Calculations on NiPt4 [I4/m] with BEEF-vdW (remark: doubtful: it includes the strain energy of another functional's geometry) yield an E_form of -0.02 eV atom⁻¹.